First-principles data

Task: estimate the r2SCAN result for orthorhombic MnHfAs (Pnma).
Answer: theoretical E_gap 0.00 eV

Task: estimate the r2SCAN+rVV10 result for Rb3Au3P2 (R-3m).
Answer: shear modulus μ 10 GPa and tensile modulus 26 GPa

Q: What does HSE06 give for orthorhombic InSr3P3 (Pnma)?
A: The total magnetic moment per atom is 0.00 μB per atom.

Q: What does G0W0@r2SCAN give for cubic NiSc (Pm-3m)?
A: The τe at 2 eV (G₀W₀) is 7.4 fs, the mean free path for inelastic scattering of 2 eV electrons at the G0W0 level is 2.0 nm, the mean free path for inelastic scattering of 5 eV electrons at the G0W0 level is 0.4 nm, the quasihole lifetime at 2 eV from one-shot GW is 4.7 fs and the inelastic scattering length of holes at 2 eV in the G0W0 approximation is 0.7 nm.

Q: What does r2SCAN give for orthorhombic MgCu2GeSe4 (Pmn21)?
A: The atomic volume is 22.6 Å3/atom.

Task: estimate the r2SCAN+DMFT at 600 K with a fixed double counting, paramagnetic, with an assumed rate for phonons result for orthorhombic Ga6Co5Mn (Immm).
Answer: DMFT resistivity at 600 K 133.6 μΩ-cm

Task: estimate the r2SCAN+rVV10 result for rhombohedral Mg2TeS (R3m).
Answer: atomic volume 27.6 Å3/atom

Task: estimate the HSE06 result for tetragonal BaLi2Te2 (I4/mmm).
Answer: theoretical E_gap 2.03 eV

Q: What does r2SCAN give for the (011) surface of Sc5In2O2 (Imma)?
A: The surface energy is 1.01 J/m².

Q: What does linear response in r2SCAN give for Ti2NbC (C2/m)?
A: The total EPC strength is 0.661.

Measurements on Ba2SnS3F2 (orthorhombic) find a band gap of 3.21 eV (powder).
Q: What does HSE06 give for Ba2SnS3F2 (Pnma)?
A: The theoretical E_gap is 3.46 eV.

Q: What does HSE06 give for cubic Ge3P4 (P-43m) (temperature: 300)?
A: The lattice thermal conductivity (LTC) along the highest-LTC direction, HSE06-BTE, 300 K is 24.74 W m-1 K-1, the isotropic average of κl at 300 K in the absence of isotopic disorder (HSE06 Boltzmann transport calculation) is 29.98 W m-1 K-1, the fractional four-phonon scattering rate Γ4/Γ_tot of heat-carrying phonons at 300 K from the HSE06 Boltzmann transport equation (BTE) is 6.4 %, the phonon MFP at 50% of cumulative κL at 300 K from the HSE06 Boltzmann transport equation is 99.9 nm, the HSE06 lattice thermal conductivity in the a direction at 300 K from the phonon BTE is 24.74 W m-1 K-1 and the lattice thermal conductivity κb at 300 K from HSE06 BTE calculations is 24.74 W m-1 K-1.

Task: estimate the PBEsol result for cubic Cu2LiGe (Fm-3m).
Answer: B0 105 GPa

Task: estimate the perturbation theory (r2SCAN) result for hexagonal GaSr3N3 (P63/m) (temperature: 900, bands: hse06, carriers: holes, doping: 19).
Answer: ε∞ used in AMSET 6.1

Task: estimate the r2SCAN result for a (11-20)-oriented hexagonal Ga3RuZr2 surface (P63/mmc).
Answer: vacuum work function 4.07 eV

Task: estimate the r2SCAN result for a (001)-oriented tetragonal SmSbS surface (P4/nmm).
Answer: vacuum work function 5.05 eV

Q: What does r2SCAN give for orthorhombic TaZrSb (Pnma)?
A: The mean interband contribution to Im ε between 800 and 2500 nm is 37.1, the spectrally averaged (700–1350 nm) volume-normalised absorption of a small nanosphere in water is 4.9 μm² per μm³ and the spectrally averaged (400–700 nm) volume-normalised absorption of a small nanosphere in water is 14.2 μm² per μm³.

Task: estimate the r2SCAN result for Fe4CoSi (P4/mmm).
Answer: B0 197 GPa

Task: estimate the r2SCAN+U with independent particles and r2SCAN+U's gap, at long wavelengths result for Gd4Mo4O11 (Pbam).
Answer: independent-particle birefringence Δn in the long-wavelength limit 0.057 and independent-particle refractive index in the long-wavelength limit 2.55

Task: estimate the r2SCAN result for Zr5Sn3Se (P63/mcm).
Answer: bandwidth of hyperbolic dispersion 0.00 eV, metric chroma (C*) 4, CIE L* 73.3, color coordinate a* 4, b* value 1 and minimum ħω_p over polarizations 1.98 eV

Q: What does r2SCAN give for a (001)-oriented tetragonal Sn5AuAs4 surface (I4/mmm)?
A: The surface energy is 0.35 J/m².

Task: estimate the r2SCAN result for hexagonal Y6Ca2BaO12 (P-6).
Answer: total magnetic moment per atom 0.00 μB per atom

Q: What does HSE06+D3 give for CdGaAsS (R3m)?
A: The E_form is -0.57 eV/atom.

Task: estimate the r2SCAN result for CuAl2-type NiTa2.
Answer: bandwidth of hyperbolic dispersion 0.00 eV, metric chroma (C*) 7, CIE L* 80.5, color coordinate a* -1, b* value 7 and minimum ħω_p over polarizations 3.73 eV